Computed values

We ran GLLB-SC on HgZn3S2Se2 [Amm2] and found that its mean electron mass is 0.12 electron masses.
When ordered Al$_{0.5}$Ga$_{0.5}$N [No. 166] is calculated with PBEsol, the volume is 8.8 Å³ per atom.
We ran PBEsol on ThSbTe [No. 129] and found that its density of states within about 0.2 eV of the Fermi level is 0.497 states/eV per atom, its shear modulus (Hill average) is 34.80 GPa, its Young's modulus (Hill average) is 90.92 GPa, its elastic constant C11 is 112.5 GPa, its elastic constant C12 is 75.56 GPa and its elastic constant C13 is 51.10 GPa.
When La$_2$PdO$_4$ [No. 139] (fixed La$_2$CuO$_4$ cell) is calculated with PBEsol, the density of states within about 0.2 eV of the Fermi level is 0.210 states/eV per atom.
We ran PBEsol on ordered CoGe$_{0.25}$Si$_{0.75}$ [No. 146] (+3.6% shear deformation between [0001] and [11$\bar{2}$0]) and found that its mean distance to the nearest neighbour is 2.296 Å, its shortest distance from Co to its first shell of neighbours is 2.281 Å and its longest distance from Co to its first shell of neighbours is 2.811 Å.
We ran PBEsol on InAl$_2$P$_3$ [No. 156] ((0001) biaxial strain, ε = -2.4%) and found that its strain normal to the (0001) plane is 1.444 %.
We ran PBE0@PBE on ordered Cs$_{0.5}$Na$_{0.5}$F [No. 166] and found that its calculated band gap is 8.64 eV.
We ran MACE-MPA-0 (machine-learned potential) on AsSi2TaO8 [I-4m2] (remark: without LO-TO splitting) and found that its top optical phonon is 942 cm⁻¹.
We ran SevenNet-0 (machine-learned potential) on rock-salt zirconium nitride [No. 225] and found that its energy of formation is -1.71 eV per atom. In the lab, ZrN (Fm-3m) shows a formation enthalpy of -87 kcal/mol (298 K).
When Cu$_2$GeHfO$_4$ [No. 164] is calculated with vdW-DF, the density of states within about 0.2 eV of the Fermi level is 0.302 states/eV per atom.
We ran PBEsol on ordered Zn$_{0.5}$Cd$_{0.5}$Se$_{0.5}$Te$_{0.5}$ [No. 156] ((11$\bar{2}$0) biaxial strain, ε = -1%) and found that its energy relative to the unstrained cell is 1.596 meV/atom and its mean in-plane stress, positive in tension is -0.815 GPa.
We ran AM05 on ordered PbZr$_{0.5}$Ti$_{0.5}$O$_3$ [No. 123] (P4/mmm starting geometry) and found that its calculated band gap is 2.23 eV.